Calculated properties

At the harmonic transition-state theory on rev-vdW-DF2 level, the reaction RuCp2* → Ru(Cp)* + (Cp)* on Ru(0001) precovered with 10.1 O per nm² (slab cell with a surface area of 1.59 nm²) (remark: this method missed its lab check on clean surfaces' barriers; includes a transfer of charge that depends on the cell, and is probably overstated; DFT didn't follow the whole path; may be too fast, as any rise to the separated fragments isn't counted) shows a log10(kf/s⁻¹) at 200 °C of -8.2, a log10(kf/s⁻¹) at 300 °C of -4.5 and a log10(kf/s⁻¹) at 400 °C of -1.9.